At the r²SCAN+rVV10 level, Y3Ni16P4Se14 [No. 147] (spin polarisation off) shows a formation energy from the elements of -0.68 eV/atom.
At the r²SCAN+rVV10 level, WRh3As5 [No. 4] shows a formation energy from the elements of -0.41 eV/atom.
At the r²SCAN+rVV10 level, Zr2AlSb2 [Cmce] shows a formation energy from the elements of -0.60 eV/atom.
At the r²SCAN+rVV10 level, Ti2WO7 [No. 4] shows a formation energy from the elements of -2.94 eV/atom.
According to r2SCAN, Th3P4-type Ti3N4 [No. 220] has a formation energy from the elements of -1.48 eV/atom.
According to r2SCAN, Mo2CoNiPt3 [P21/m] has a formation energy from the elements of -0.23 eV/atom.
At the r2SCAN level, In2Sn3Si2 [Pm] shows a formation energy from the elements of 0.08 eV/atom.
According to r2SCAN, MgBe2N2 [No. 115] has a formation energy from the elements of -1.12 eV/atom.
According to r2SCAN, BaY3InSi2 [No. 26] has a formation energy from the elements of -0.71 eV/atom.
According to r2SCAN, AlTi2N3 [Cmcm] has a formation energy from the elements of -1.67 eV/atom.
According to r²SCAN+rVV10, CuHgPCl [No. 14] has a formation energy from the elements of -0.30 eV/atom.
At the r2SCAN level, BaZnO2 [P3121] shows a formation energy from the elements of -2.26 eV/atom.
At the r²SCAN+rVV10 level, Pd5Te3 [No. 4] shows a formation energy from the elements of -0.36 eV/atom.
According to r²SCAN+rVV10, GeTeSe4 [No. 166] has a formation energy from the elements of -0.02 eV/atom.
At the HSEsol level, BaSb2Te4 [No. 62] shows a formation energy from the elements of -0.66 eV/atom.
According to r²SCAN+U, NiMnRuO4 [No. 74] has a formation energy from the elements of -1.47 eV/atom.
According to r²SCAN+rVV10, AlCO4 [No. 147] has a formation energy from the elements of -2.01 eV/atom.
According to PBEsol, Mg2NiRh5Si2 [No. 127] has a formation energy from the elements of -0.53 eV/atom.
According to PBEsol, Ti2VCN2 [No. 71] has a formation energy from the elements of -1.39 eV/atom.
According to r²SCAN+rVV10, AgGeSb2 [No. 6] (spin polarisation off) has a formation energy from the elements of 0.06 eV/atom.
According to r²SCAN+U, SrCuMn2O5 [No. 62] has a formation energy from the elements of -2.04 eV/atom.
According to r²SCAN+rVV10, Ca2Bi2(PO4)3Cl [No. 1] has a formation energy from the elements of -2.51 eV/atom.
According to r²SCAN+rVV10, Cu2HfRuS5 [No. 14] has a formation energy from the elements of -0.84 eV/atom.
At the r2SCAN level, GaSiO2 [No. 1] shows a formation energy from the elements of -2.21 eV/atom.
At the r²SCAN+U level, Mg3Pd5Ti3O19 [No. 2] shows a formation energy from the elements of -1.86 eV/atom.
At the r2SCAN level, Co3ZnGa3 [No. 230] shows a formation energy from the elements of -0.12 eV/atom.
According to r²SCAN+U, V4WO9 [No. 2] has a formation energy from the elements of -2.36 eV/atom.
At the r²SCAN+rVV10 level, Ag2BeSnSe4 [I-4] shows a formation energy from the elements of -0.43 eV/atom.
At the HSEsol level, LaNiSb [No. 216] shows a formation energy from the elements of -1.05 eV/atom.
At the r²SCAN+U level, BaLaYMnO6 [No. 63] shows a formation energy from the elements of -3.12 eV/atom.
According to r2SCAN, Sr2ZnSiS5 [No. 129] has a formation energy from the elements of -1.41 eV/atom.
According to r²SCAN+rVV10, Hg2OS [No. 1] has a formation energy from the elements of -0.55 eV/atom.